First-principles data

PBE+D3(BJ) run on SnSSe (P21/m), sheet, 2 layers finished: electron affinity = 5.24 eV
LDA run on rhombohedral WS₂, 2D sheet, number of layers: 3 (remark: doubtful) finished: electron affinity = 4.18 eV